Calculated properties

The reaction HfCp(NMe2)3 → C11H22HfN3* + H* (by C-H scission; HfCp(NMe2)3 = (cyclopentadienyl)tris(dimethylamido)hafnium) at a full inhibitor layer of butanoic acid (bound by nPrCOOH → C4H7O* + O* + ½ H2; 4.0 per nm²), less one molecule per cell, on bare (110) face of tungsten (cell footprint 1.48 nm²) was studied in optB88-vdW//r²SCAN+rVV10 (remark: not checked against measurements), where its transition-state energy referenced to the reactants at infinite separation equals -0.78 eV, its activation energy from the adsorbed state equals 0.79 eV, its ΔETS, inhibited minus uninhibited surface, each at its best site equals 1.74 eV and its reaction energy from the separated reactants to the adsorbed products equals -1.62 eV.
The reaction O-H* + HfCp2Me2 → O-Hf(C5H5)2Me* + CH4 (HfCp2Me2 = bis(cyclopentadienyl)dimethylhafnium) at a full inhibitor layer of trimethoxy(propyl)silane (bound by Si(nPr)(OMe)3 + H* → SiC5H13O2* + CH4O; 2.8 per nm²) on amorphous SiO2 with 4.1 OH per nm² (1.45 nm² cell) was studied in ωB97M-V//r²SCAN+rVV10 (remark: not checked against measurements; from a constrained structure, not a true saddle; one patch of a glass that a learned potential made; the slab has a lower form), where its transition-state energy referenced to the reactants at infinite separation equals 3.55 eV, its activation energy from the adsorbed state equals 4.26 eV and its ΔETS, inhibited minus uninhibited surface, each at its best site equals 4.21 eV.
Within rev-vdW-DF2//r²SCAN+rVV10, the reaction Ru(EtCp)2 → C14H17Ru* + H* (by C-H scission; Ru(EtCp)2 = bis(ethylcyclopentadienyl)ruthenium) at a full inhibitor layer of 3-hexyne (bound by hexyne → C6H9* + ½ H2; 3.2 per nm²), less one molecule per cell, on bare Ru(0001) (1.57 nm² cell) (remark: not checked against measurements) is found to have a transition-state energy referenced to the reactants at infinite separation of 0.42 eV, an activation energy from the adsorbed state of 1.08 eV, a ΔETS, inhibited minus uninhibited surface, each at its best site of 2.25 eV and a reaction energy from the separated reactants to the adsorbed products of -0.18 eV.
The reaction O-H* + Ru(tmm)(CO)3 → O-Ru(CO)3(tmm·H)* (Ru(tmm)(CO)3 = tricarbonyl(trimethylenemethane)ruthenium) at a full inhibitor layer of (dimethylamino)trimethylsilane (bound by SiMe3(NMe2) + H* → SiC3H9* + C2H7N; 2.0 per nm²), less one molecule per cell, on β-Si3N4(0001) with 6.0 OH and 6.0 NH per nm² (1.50 nm² cell) was studied in HSE06-D3(BJ)//r²SCAN+rVV10 (remark: not checked against measurements; the slab has a lower form), where its transition-state energy referenced to the reactants at infinite separation equals 0.73 eV, its activation energy from the adsorbed state equals 1.46 eV, its ΔETS, inhibited minus uninhibited surface, each at its best site equals -0.09 eV and its reaction energy from the separated reactants to the adsorbed products equals -0.55 eV.